Calculated properties

compound & symmetry & system & functional & result \\
\hline
CdHgSeTe & R3m & +1% biaxial strain in the (0001) plane & HSE06 & mean atomic volume 33 Å^3/atom \\
MgLaZn$_2$Ge$_2$ & P-3m1 & - & r²SCAN & c-axis resistivity scaling figure of merit (ρ$_{0λ}$) 32.85 10⁻¹⁶ Ω m² \\
MgCuF$_4$ & P2$_1$/c & - & MVS & maximum local spin moment 0.807 μB \\
AuCu$_3$ & P6$_3$/mmc & - & r²SCAN & density 12.36 g cm⁻³; average nearest-neighbor distance 2.576 angstrom; a 5.294 angstrom; unit-cell parameter c 4.291 angstrom; mean bond length between the Au site and its 12 nearest neighbours 2.657 angstrom \\
MgScPtCu & F-43m & - & r²SCAN-L & mean density of states in a window of roughly ±0.2 eV centred on E$_F$ 0.588 states/eV per atom; average Fermi velocity 5.966 10⁵ m/s \\
HfTi2C2N & P3m1 & - & PBEsol & room-temperature resistivity 12 uOhm cm \\
YCo$_2$P$_2$ & I4/mmm & - & r²SCAN & enthalpy of formation -1.1 eV/atom \\
Sr$_2$CaSnTe$_4$ & P2/m & - & PBEsol & hole eff. mass (directional harmonic avg.) 0.812 m_e; G$_{VRH}$ 22.63 GPa; Young's modulus (Voigt–Reuss–Hill average) 56.94 GPa; Hill-averaged Poisson ratio 0.258; aggregate compressional wave velocity V$_P$ 3.658 km/s \\